Computed values

r2SCAN run on Cr4RhPd (F-43m) finished: mean Bader charge (Cr) = 0.38 e, mean Bader charge (Rh) = -0.79 e, mean Bader charge (Pd) = -0.73 e
r2SCAN run on BaRh2SnGe (I4mm) finished: mean Bader charge (Ba) = 1.29 e, mean Bader charge (Rh) = -0.63 e, mean Bader charge (Sn) = 0.03 e, mean Bader charge (Ge) = -0.07 e
r²SCAN+rVV10 run on PdTe₂O₅ (#15) finished: mean Bader charge (Pd) = 0.99 e, mean Bader charge (Te) = 2.43 e, mean Bader charge (O) = -1.17 e
r2SCAN run on BiPdS (#198) finished: mean Bader charge (Bi) = 0.82 e, mean Bader charge (Pd) = -0.08 e, mean Bader charge (S) = -0.74 e
r2SCAN run on Ca₂Pd₃PtSn₄ (#115) finished: mean Bader charge (Ca) = 1.46 e, mean Bader charge (Pd) = -0.93 e, mean Bader charge (Pt) = -1.17 e, mean Bader charge (Sn) = 0.26 e
r2SCAN run on YGa₂BO₆ (#15) finished: mean Bader charge (Y) = 2.31 e, mean Bader charge (Ga) = 1.95 e, mean Bader charge (B) = 2.44 e, mean Bader charge (O) = -1.44 e
r2SCAN run on NbRh (#51) finished: mean Bader charge (Nb) = 1.04 e, mean Bader charge (Rh) = -1.04 e
r2SCAN run on BaAgF₅ (#2) finished: mean Bader charge (Ag) = 1.53 e, mean Bader charge (Ba) = 1.76 e, mean Bader charge (F) = -0.66 e
r2SCAN run on CaRu₂O₆ (#62) finished: mean Bader charge (Ca) = 1.64 e, mean Bader charge (Ru) = 2.15 e, mean Bader charge (O) = -0.99 e
r2SCAN run on CaScSn (#129) finished: mean Bader charge (Ca) = 1.36 e, mean Bader charge (Sc) = 1.23 e, mean Bader charge (Sn) = -2.59 e
r2SCAN run on Sr₄IrGe (#15) finished: mean Bader charge (Sr) = 1.14 e, mean Bader charge (Ir) = -2.15 e, mean Bader charge (Ge) = -2.43 e
r²SCAN+U+rVV10 run on Rb₂WBr₂F₄ (#139) finished: mean Bader charge (Rb) = 0.89 e, mean Bader charge (W) = 2.46 e, mean Bader charge (Br) = -0.61 e, mean Bader charge (F) = -0.75 e
r2SCAN run on ScNbCo (#12) finished: mean Bader charge (Sc) = 1.45 e, mean Bader charge (Nb) = 0.23 e, mean Bader charge (Co) = -1.69 e
r2SCAN run on Ba₂Au₃Zn₄Sn (#115) finished: mean Bader charge (Ba) = 1.31 e, mean Bader charge (Au) = -1.01 e, mean Bader charge (Zn) = 0.17 e, mean Bader charge (Sn) = -0.26 e
r2SCAN run on SrBeAsF (P4/nmm) finished: mean Bader charge (Sr) = 1.60 e, mean Bader charge (Be) = 1.57 e, mean Bader charge (As) = -2.31 e, mean Bader charge (F) = -0.86 e
r2SCAN run on Ti₈Ga₂C₃N₃ (#164) finished: mean Bader charge (Ti) = 1.65 e, mean Bader charge (Ga) = -0.97 e, mean Bader charge (C) = -1.90 e, mean Bader charge (N) = -1.86 e
r2SCAN run on Sc₃Co₆Si₂ (#229) finished: mean Bader charge (Sc) = 1.46 e, mean Bader charge (Co) = -0.51 e, mean Bader charge (Si) = -0.51 e
r2SCAN run on Sc₃RuC₄ (#71) finished: mean Bader charge (Sc) = 1.68 e, mean Bader charge (Ru) = -0.16 e, mean Bader charge (C) = -1.22 e
r2SCAN run on K₃ScV₂O₈ (#164) finished: mean Bader charge (K) = 0.86 e, mean Bader charge (Sc) = 2.16 e, mean Bader charge (V) = 2.24 e, mean Bader charge (O) = -1.15 e
r2SCAN run on La₂IrAgZn (#11) finished: mean Bader charge (La) = 1.36 e, mean Bader charge (Ir) = -1.56 e, mean Bader charge (Ag) = -1.06 e, mean Bader charge (Zn) = -0.09 e
r2SCAN run on Ba₂Pd₄AuSb₃ (#115) finished: mean Bader charge (Ba) = 1.32 e, mean Bader charge (Pd) = -0.51 e, mean Bader charge (Au) = -0.46 e, mean Bader charge (Sb) = -0.05 e
r2SCAN run on HgAu2F8 (P4/mcc) finished: mean Bader charge (Hg) = 1.44 e, mean Bader charge (Au) = 1.57 e, mean Bader charge (F) = -0.57 e
r²SCAN+U run on Ba2CrF6 (Cmce) finished: mean Bader charge (Ba) = 1.72 e, mean Bader charge (Cr) = 1.56 e, mean Bader charge (F) = -0.83 e
r2SCAN run on Sr₃In₃Al (#12) finished: mean Bader charge (Sr) = 1.32 e, mean Bader charge (In) = -1.28 e, mean Bader charge (Al) = -0.13 e